Calculations on Sr2GeO4 (P21/c) with DFT-r2SCAN yield a calculated direct gap Eg^dir of 4.50 eV.

Calculations on RuP3 (ruthenium phosphide) (P-1, no. 2) with DFT-r2SCAN yield a calculated direct gap Eg^dir of 1.04 eV.

With DFT-r2SCAN, we obtain for intermetallic SrIn4 (C2/m, no. 12) a V/N of 29.2 Å3/atom.

Calculations on intermetallic Ba2Pt (P-3m1, no. 164) with DFT-r2SCAN yield a V/N of 46.1 Å3/atom.

Calculations on RbTaSe3 (rubidium tantalum selenide) (P63mc, no. 186) with r2SCAN+rVV10 yield a V/N of 28.7 Å3/atom.

Calculations on RbMnZrF6 (rubidium manganese zirconium fluoride) (F-43m, no. 216) with r2SCAN+U yield a magnetization of 0.00 T.

With DFT-r2SCAN, we obtain for BaMg2IrH8 (barium magnesium iridium hydride) (P-3m1, no. 164) a V/N of 11.2 Å3/atom.

With r2SCAN+rVV10, we obtain for LuHBr2 (Immm, no. 71) a net magnetic moment μ of 0.00 μB/atom.

Calculations on NaGaH4 (sodium gallium hydride) (C2221, no. 20) with DFT-r2SCAN yield a shear modulus of 6.5 GPa and a Young's modulus E of 17 GPa.

Calculations on NaBeP (sodium beryllium phosphide) (P63/mmc, no. 194) with DFT-r2SCAN yield a r2SCAN high-frequency relative permittivity of 6.53.

With DFT-r2SCAN, we obtain for BaReF6 (barium rhenium fluoride) (R-3m, no. 166) a shear modulus of 25 GPa and a Young's modulus E of 65 GPa.

Calculations on RbI (F-43m) with DFT-r2SCAN yield a formation energy per atom of -1.59 eV/atom. In experiments on RbI (cubic, Fm-3m), the formation enthalpy is -334 kJ/mol (298 K).